r2SCAN+rVV10 shifted to the HSE06 gap run on Cs2S [P63/mmc, #194] finished: direct optical absorption onset E_onset at 1 μm⁻¹ = 3.63 eV, theoretical energy difference ΔE (absorption onset minus band gap) = 0.39 eV, direct optical absorption onset E_onset at 10 μm⁻¹ = 4.11 eV, direct optical absorption coefficient α at λ = 589 nm = 0.00 per μm, theoretical maximum power conversion efficiency of a 0.5 μm thick solar cell from direct absorption = 1.0 %